Calculations on a neutral Sn-on-S antisite in monoclinic ordered Sn0.5Ge0.5S0.5Se1.5 (C2/m, No. 12) (24-atom supercell, elemental reference states) with r2SCAN+D3(BJ) (remark: doubtful: a label or description may not fit the structure that was computed) yield a defect formation energy of 1.19 eV. Calculations on a (10-11) film of Ta7Cr6 (about 8 Å thick, with Co for the outermost Cr) with PBEsol yield a density of states within about 0.2 eV of the Fermi level of 1.294 states/eV per atom, a spin polarisation near the Fermi level of -4.21 % and a largest spin moment on one atom of 0.486 μB. Calculations on a Cd substitutional on Al (next to 3 Al, 2 Ni and 3 Pt) in trigonal PtNi3Cu2Al4 (P3m1, No. 156) (substituted fraction x = 1/16) with r2SCAN+SOC (remark: doubtful: it includes the strain energy of another functional's geometry) yield a substitution energy of 1.62 eV. Calculations on a neutral N vacancy defect (next to 1 In and 5 Sc) in monoclinic YSc4In3N8 (C2/m, No. 12) (32-atom supercell, elemental reference states) with LDA (remark: doubtful: it includes the strain energy of another functional's geometry) yield a defect formation energy of 3.51 eV. Calculations on the (110) tetragonal La3Cu surface (P4/mmm, No. 123) (7.7 Å thick layer) with PBEsol yield a work function of 2.93 eV. With HSE06, we obtain for the (11-20) trigonal SrInAlGe2 surface (P3m1, No. 156) (6.5 Å thick layer) an electron affinity of 3.86 eV. Calculations on tetragonal TbFe2Si2 (I4/mmm, No. 139) with PBEsol+DMFT (remark: not the ground state) yield a largest lasting moment of a d shell in the paramagnet of 0.374 μB and a largest instantaneous moment of a d shell of 1.716 μB. With r2SCAN, we obtain for the (101) tetragonal BaFe2Si2 surface (I4/mmm, No. 139) (7.6 Å thick layer) a net moment of 0.97 μB/atom.